| formula | space group | system | functional | result | measured |
|---|---|---|---|---|---|
| LiBaAs | #129 | - | MS2 | theoretical lowest direct band-gap energy E_dir 0.398 eV | - |
| K3Ag3Sb2 | R-3m | - | TASK | theoretical lowest direct band-gap energy E_dir 2.014 eV | - |
| Pb₄S₂SeTe | #8 | - | TPSSh | theoretical lowest direct band-gap energy E_dir 1.602 eV | - |
| ScIn4N5 | I-4m2 | - | GGA-PBEsol | theoretical lowest direct band-gap energy E_dir 0.332 eV | - |
| GaAlAs2 | Pmm2 | - | HSE06 hybrid DFT | theoretical lowest direct band-gap energy E_dir 2.018 eV | - |
| Mg₂ZnI₆ | #12 | on the lattice of Mg2CdI6 | SCAN0 | theoretical lowest direct band-gap energy E_dir 4.500 eV | - |
| GeBiSe₃ | #148 | - | HSE12 | theoretical lowest direct band-gap energy E_dir 1.096 eV | - |
| RbYTe₂ | #166 | on the lattice of RbScTe2 | r2SCAN meta-GGA | theoretical lowest direct band-gap energy E_dir 2.207 eV | - |
| Ba₂ScBiO₆ | #148 | +1% biaxial strain in the (0001) plane | M05-2X | theoretical lowest direct band-gap energy E_dir 6.821 eV | - |
| W₃Se₂Te₄ | #187 | -0.8% uniaxial strain along [0001] | HISS | theoretical lowest direct band-gap energy E_dir 0.575 eV | - |
| Mg₃ZnTe₄ | #121 | - | r2SCAN+rVV10 | theoretical lowest direct band-gap energy E_dir 2.678 eV | - |
| BaPbSe₂ | #123 | - | TASK | theoretical lowest direct band-gap energy E_dir 2.045 eV | - |
| B1 MgSe | - | at 1.5 GPa | HSE06 hybrid DFT | theoretical lowest direct band-gap energy E_dir 3.719 eV | MgSe (zinc blende, F-43m) at ambient pressure: band gap = 4.05 eV (300 K) |
| Ac₂Lu₂Te₅S | #8 | -2.4% biaxial strain in the (010) plane | r2SCANh | theoretical lowest direct band-gap energy E_dir 1.435 eV | - |
| AgCdPO₄ | #82 | - | evGW0@r2SCAN | theoretical lowest direct band-gap energy E_dir 4.696 eV | - |
| Pb₃SeTe₂ | #164 | - | PBE0 | theoretical lowest direct band-gap energy E_dir 1.604 eV | - |
| MgPb₂S₂Se | #139 | - | HLE16 | theoretical lowest direct band-gap energy E_dir 2.163 eV | - |
| TlLiCd₃O₄ | #8 | - | HSE06 hybrid DFT | theoretical lowest direct band-gap energy E_dir 2.258 eV | - |
| Ag₂Al₂STeSe₂ | #5 | -0.5% biaxial strain in the (001) plane | r2SCAN+D4 | theoretical lowest direct band-gap energy E_dir 1.838 eV | - |
| Ba2AgAuSb2 | Pc | +1% uniaxial strain along [100] | HISS | theoretical lowest direct band-gap energy E_dir 0.634 eV; E(ε) − E(0) 0.543 meV/atom; uniaxial normal stress (compression negative) 0.546 GPa | - |
| CaCrO4 | I41/amd | - | B3LYP | theoretical lowest direct band-gap energy E_dir 3.847 eV | - |
| MgZn₅Se₆ | #156 | - | GLLB-SC | theoretical lowest direct band-gap energy E_dir 2.467 eV | - |
| Rb₃K₃OSe₂ | #42 | - | r2SCAN+D3(BJ)-ATM | theoretical lowest direct band-gap energy E_dir 1.972 eV | - |
| Ba₃SrCa₂S₆ | #8 | - | GGA-PBEsol | theoretical lowest direct band-gap energy E_dir 2.200 eV | - |